Simulation summary

According to r2SCAN+rVV10, Br4CeH2La in P-6m2 has a convex hull distance ΔE_hull of 1 meV/atom, an E_coh per atom of 4.18 eV/atom and a mass density of 4.99 g cm⁻³.
According to r2SCAN+rVV10, C7H12N12O4S in P-1 has a calculated minimum direct band gap of 2.77 eV.
At the r2SCAN+rVV10 shifted to the HSE06 gap level, Au2RbSe2Tl in Amm2 shows a calculated absorption threshold measured from the band-gap energy of 0.18 eV, an energy at which direct absorption first reaches 10 per micrometre of 2.96 eV, an optical absorption coefficient for vertical transitions at a wavelength of 589 nm of 1.7 per μm and a theoretical maximum power conversion efficiency of a 0.5 μm thick solar cell from direct absorption of 22.8 %.
At the r2SCAN+rVV10 level, C20H22N2O10 in P-1 shows an effective mass of electrons at an angle of 18° to the normal of the (100) plane of 0.82 m_e and an effective mass of electrons at an angle of 15° to the crystallographic b axis of 2.4 m_e.
According to r²SCAN, CsF6HgSc in P312 has a m_h (∥ ab) of 9.6 m_e and a m_h* along c of 42 m_e.
According to r²SCAN, AcAl2 in P6/mmm has a wavelength of the reflectance dip of 660 nm and a dip reflectance of 42 %.
At the r²SCAN level, CuPd6Te in C2/m shows an optical dielectric constant (real part, 633 nm) of -9.9 and a dielectric loss factor ε″ at 633 nm wavelength of 21.
At the r2SCAN+rVV10 level, Tl2PbMgBr6 in P21/c shows a Mg–Br nearest-neighbor distance of 2.67 Å, a Pb–Br nearest-neighbor distance of 2.99 Å and a Tl–Br nearest-neighbor distance of 3.26 Å.
According to r²SCAN, Au3In2 in P-3m1 has an electron occupation of the 5d subshell per gold atom of 9.6, an occupied Au 5d band centre relative to E_F of -4.83 eV, an electron occupation of the 5s subshell per indium atom of 1.3, an occupied In 5s band centre relative to E_F of -5.83 eV, an electron occupation of the 5p subshell per indium atom of 2.2 and an occupied In 5p band centre relative to E_F of -3.78 eV.
According to r²SCAN, In3Pd4Sr2Zn in P-4m2 has an optical dielectric constant (real part, 633 nm) of -12 and a dielectric loss factor ε″ at 633 nm wavelength of 11.
According to r²SCAN, AlCTi2 in R3m has an unscreened Drude plasma frequency ħω_p of 3.63 eV, a smallest principal value of unscreened ħω_p of 1.45 eV, an energy of the lowest-lying plasmon of 16.31 eV, a solar energy absorption of an opaque layer of 48 %, a visible transmittance T_vis at a film thickness of 10 nm of 29 % and a hyperbolic bandwidth of 0.01 eV.
According to r2SCAN+rVV10, MoSe4Br in P-1 has an electron occupation of the 4d subshell per molybdenum atom of 5.1, an electron occupation of the 4p subshell per selenium atom of 4.0, an occupied Se 4p band center relative to the valence band maximum of -3.14 eV, an electron occupation of the 4p subshell per bromine atom of 5.4 and an occupied Br 4p band center relative to the valence band maximum of -1.41 eV.
At the r2SCAN+rVV10 level, Al4Ba5Bi5 in P4nc shows a heat of formation of -0.76 eV/atom.
According to r2SCAN+U+rVV10 shifted to the HSE06 gap, CoCl2·6H2O in C2/m has an index of refraction at 589 nm almost perpendicular to the ab-plane of 1.57, a refractive index n_b at 589 nm of 1.58 and a 589 nm refractive index along an indicatrix axis inclined at 9° to a of 1.63. In the lab, it shows a refractive index of 1.576 (albrittonite, at 589 nm, greatest principal value).
According to r²SCAN, Cu4Y2Zn5 in Immm has an Im ε_inter at ħω = 3 eV of 7.5 and an Im ε_inter at ħω = 5 eV of 7.9.
At the r²SCAN level, Ag5Al2Sr in Immm shows an unscreened Drude plasma frequency ħω_p of 5.75 eV, a smallest principal value of unscreened ħω_p of 4.54 eV, an energy of the lowest-lying plasmon of 7.97 eV, a plasmonic quality factor −ε_1/ε_2 at 633 nm of 2.0, a solar energy absorption of an opaque layer of 22 % and a visible transmittance T_vis at a film thickness of 10 nm of 41 %.